Q: What does DD-PBE0 on HSE06 geometries give for an As(O) center in m-HfO2 (q = +2, S = 1/2, 3-fold coordinated O site with a mean Hf–O distance of 2.08 Å, approximate C1 symmetry) (remark: this charge is never the stable one)?
A: The total net spin on arsenic atoms is 0.51 electrons, the total net spin on hafnium atoms is 0.16 electrons and the total net spin on oxygen atoms is 0.33 electrons.

Q: What does RPBE//rev-vdW-DF2 give for cyclo[CCCH2CH2CHCHCHCH2]_ads → cyclo[CCCH2CHCHCHCHCH2]_ads + H_ads at the Al/Ir-terminated IrAl(110) surface?
A: The activation energy from the adsorbed reactant is 0.81 eV.